Calculated properties

According to DFT (r2SCAN), As_O in periclase (MgO) (charge state +1, 2 unpaired electrons) has an on-site force constant of As (softest direction) of 15.8 eV/Å², an on-site force constant of As (intermediate direction) of 15.8 eV/Å² and an on-site force constant of As (stiffest direction) of 21.3 eV/Å².

At the hybrid DFT (HSE06) level, As on Al's site in wurtzite AlN [P63mc] (charge +2) shows an on-site force constant of As (softest direction) of 35.5 eV/Å², an on-site force constant of As (intermediate direction) of 37.8 eV/Å² and an on-site force constant of As (stiffest direction) of 37.8 eV/Å².

According to DFT-PBEsol, zinc-blende AlAs has an on-site force constant of As (in any direction) of 10.4 eV/Å².

According to DFT (r2SCAN), As on Ga's site in α-Ga2O3 [R-3c] (neutral) has an on-site force constant of As (softest direction) of 13.3 eV/Å², an on-site force constant of As (intermediate direction) of 14.2 eV/Å² and an on-site force constant of As (stiffest direction) of 14.2 eV/Å².

At the DFT-PBEsol level, As_N in wurtzite GaN (electrically neutral) shows an on-site force constant of As (softest direction) of 20.6 eV/Å², an on-site force constant of As (intermediate direction) of 20.6 eV/Å² and an on-site force constant of As (stiffest direction) of 21.3 eV/Å².

According to hybrid DFT (HSE06), zinc-blende GaAs [F-43m] has an on-site force constant of As (in any direction) of 11.9 eV/Å².

According to hybrid DFT (HSE06), As_B in c-BP (net charge +2 e) (remark: from a small supercell, whose images affect the defect strongly) has an on-site force constant of As (in any direction) of 23.2 eV/Å².

According to DFT-PBEsol, As_Al in alpha-Al2O3 (net charge -2, off-centre As in the optimised geometry) has an on-site force constant of As (softest direction) of 14.2 eV/Å², an on-site force constant of As (intermediate direction) of 20.3 eV/Å² and an on-site force constant of As (stiffest direction) of 20.3 eV/Å².

According to DFT (r2SCAN), As_i in BN [F-43m] (net charge +3 e) has an on-site force constant of As (softest direction) of 45.0 eV/Å², an on-site force constant of As (intermediate direction) of 51.5 eV/Å² and an on-site force constant of As (stiffest direction) of 51.5 eV/Å².